First-principles data

V2AlC MAX phase (space group P63/mmc, #194) by r2SCAN+D3 → elastic stiffness c33 361 GPa, elastic stiffness c44 166 GPa, elastic stiffness c66 136 GPa